Computed values

Q: What does r2SCAN give for Al replacing Ge (Al$_{\mathrm{Ge}}$) in GeHf$_3$ [P1, No. 1] (1 in 8)?
A: The energy of substitution is 1.39 eV.

Task: estimate the HSE06 result for Hg replacing Al (Hg$_{\mathrm{Al}}$) (13-fold site) in Al$_3$MnNi$_2$ [P4/mmm, No. 123] (1 in 12) (remark: doubtful: the cells may be in different spin or electronic states, so their differences needn't come from the stated change).
Answer: D(E) averaged from about 0.4 eV below to about 0.4 eV above E$_F$ 0.290 states/eV per atom, spin polarization near the Fermi level -4.58 %, net magnetic moment of the simulation cell (spin only) 15.37 Bohr magnetons and maximum local spin moment 4.195 Bohr magnetons

Task: estimate the r2SCAN+rVV10 result for Sn$_3$O$_4$ (tritin tetraoxide) [P2$_1$/c, No. 14].
Answer: cell length a 8.143 Å, unit cell dimension b 4.843 Å and c-axis lattice parameter 5.751 Å

Q: What does LDA give for a neutral As monovacancy (V$_{\mathrm{As}}$) (site 2 of 4) in AlAs$_6$Ga$_2$In$_3$ [Pmm2, No. 25] (24-atom cell, from the pure elements) (remark: doubtful: it includes the strain energy of another functional's geometry)?
A: The formation energy is 2.79 eV.

Q: What does PBEsol give for Lu substituting for Bi in Bi2O2Te [I4/mmm] (1 in 10)?
A: The energy of substitution is -4.81 eV.

Task: estimate the PBEsol result for the (100) facet of ordered MgS$_{0.5}$Se$_{0.5}$ [Pmmn, No. 59] (9.4 Å film).
Answer: theoretical E$_g$ 1.08 eV

Task: estimate the r2SCAN result for Sc5SiSe4S [C2/m].
Answer: E$_f$ -1.80 eV atom⁻¹

Q: What does HSE06 give for the (100) facet of Ag$_4$BaSb$_2$ [P4$_2$/mnm, No. 136] (12.7 Å film)?
A: The theoretical E$_g$ is 0.00 eV.

Q: What does AM05 give for CrN$_2$Ti [P$\bar{3}$m1, No. 164] (remark: not the ground state)?
A: The D(E) averaged from about 0.4 eV below to about 0.4 eV above E$_F$ is 0.643 states/eV per atom, the spin polarization near the Fermi level is 39.40 % and the maximum local spin moment is 2.472 Bohr magnetons.

Task: estimate the PBEsol+DMFT result for AlCrMgO$_4$ spinel [Imma, No. 74].
Answer: maximum long-time d-shell magnetic moment in the paramagnetic phase 2.904 Bohr magnetons and instantaneous d-shell moment (maximum over sites) 3.030 Bohr magnetons

Task: estimate the r2SCAN result for Cu$_2$IrMg$_3$ [P$\bar{3}$m1, No. 164].
Answer: cell length a 4.385 Å and c-axis lattice parameter 10.78 Å

Task: estimate the HSE06 result for the (010) facet of Cd$_5$S$_3$SeTe [Imm2, No. 44] (8.5 Å film).
Answer: VBM depth below vacuum 5.77 eV

Task: estimate the HSEsol result for the (100) facet of Ga$_2$GeMgO$_6$ [C2/c, No. 15] (8.3 Å film) (remark: doubtful: it includes the strain energy of another functional's geometry).
Answer: surface formation energy 0.29 J/m^2

Task: estimate the r2SCAN-L result for GeTi$_2$ [P4/nmm, No. 129].
Answer: D(E) averaged from about 0.4 eV below to about 0.4 eV above E$_F$ 0.875 states/eV per atom

Q: What does r2SCAN+rVV10 give for a neutral vanadium self-interstitial in Mo$_3$Te$_8$V [Pmm2, No. 25] (24-atom cell)?
A: The D(E) averaged from about 0.4 eV below to about 0.4 eV above E$_F$ is 0.215 states/eV per atom, the spin polarization near the Fermi level is -20.52 %, the net magnetic moment of the simulation cell (spin only) is 0.996 Bohr magnetons and the maximum local spin moment is 0.785 Bohr magnetons.

Task: estimate the r2SCAN result for the (010) facet of AlCuSSe [Cc, No. 9] (7.6 Å film).
Answer: surface formation energy 0.56 J/m^2

Q: What does LDA give for a (001) film of AuPtTi (about 8 Å thick (on the ordered crystal's own axes), with Zn for the outermost Au)?
A: The D(E) averaged from about 0.2 eV below to about 0.2 eV above E$_F$ is 0.691 states/eV per atom.

Task: estimate the r2SCAN+D3(BJ) result for the (100) surface of TiWO3 [C2/m] (10.4 Å film).
Answer: D(E) averaged from about 0.2 eV below to about 0.2 eV above E$_F$ 0.503 states/eV per atom

Q: What does PET-MAD-S 1.6 (machine-learned potential) give for Cl$_9$Cs$_4$I$_3$Pb$_4$ [Pm, No. 6]?
A: The S-wave velocity of the polycrystalline material is 1.244 km s⁻¹ and the Debye temperature derived from elastic moduli is 123.7 K.

Q: What does r2SCAN give for NO$_4$Sc$_6$ [C2, No. 5]?
A: The N–neighbour distance averaged over the 6 closest atoms is 2.191 Å and the O–neighbour distance averaged over the 6 closest atoms is 2.234 Å.

Q: What does GAM give for the (10-10) surface of Mg2PdGa3 [P63/mmc] (13.6 Å film)?
A: The electron work function is 3.69 eV.

Task: estimate the PBEsol result for the (100) surface of RaAgSF [P4/nmm] (4.3 Å film).
Answer: theoretical E$_g$ 1.15 eV

Q: What does HSE06 give for Li replacing Sn (Li$_{\mathrm{Sn}}$) in AuBiSn [P3m1, No. 156] (1 in 9) (remark: doubtful: it includes the strain energy of another functional's geometry)?
A: The energy of substitution is -0.31 eV.

Q: What does optB88-vdW give for BiGeTe$_3$ [P2$_1$/m, No. 11]?
A: The D(E) averaged from about 0.4 eV below to about 0.4 eV above E$_F$ is 0.620 states/eV per atom.

Task: estimate the PBEsol result for the (10$\bar{1}$0) facet of GaIn$_2$Mg$_6$ [P$\bar{6}$2m, No. 189] (13.9 Å film).
Answer: electron work function 3.93 eV

Task: estimate the SevenNet-0 (machine-learned potential) result for W replacing Zr (W$_{\mathrm{Zr}}$) (site 1 of 2) in HfN$_4$TiZr$_2$ [P4mm, No. 99] (1 in 8).
Answer: energy of substitution 3.63 eV

Q: What does HSE06 give for a neutral P vacancy (site 1 of 2) in Sr4P2ClBr [P2/m] (32-atom cell)?
A: The theoretical widest band gap in the vicinity of the Fermi level is 0.895 eV and the theoretical HOMO-LUMO energy gap ΔE$_{HL}$ is 0.000 eV.

Task: estimate the HISS result for Rb substituting for Ba (10-fold site) in Ba2RhPdGa [P4/nmm] (12.5% Rb).
Answer: D(E) averaged from about 0.4 eV below to about 0.4 eV above E$_F$ 0.377 states/eV per atom

Task: estimate the HISS result for the (010) surface of Hg3Zn2SeTe4 [Imm2] (6.6 Å film).
Answer: theoretical direct band gap 1.819 eV

Q: What does r2SCAN give for Ge replacing Si (Ge$_{\mathrm{Si}}$) in Fe$_5$Si [P4/mmm, No. 123] (1 in 4) (remark: doubtful: it includes the strain energy of another functional's geometry)?
A: The energy of substitution is 0.81 eV.

Task: estimate the PBEsol result for a neutral Co monovacancy (V$_{\mathrm{Co}}$) in Al$_6$CoNi$_3$Ru$_2$ [P3m1, No. 156] (48-atom cell).
Answer: D(E) averaged from about 0.4 eV below to about 0.4 eV above E$_F$ 0.487 states/eV per atom

Task: estimate the r2SCAN+SOC result for a neutral vanadium monovacancy (v$_{\mathrm{V}}$) in C$_3$Nb$_3$Ta$_2$V [P3m1, No. 156] (36-atom cell, from the pure elements).
Answer: formation energy 4.62 eV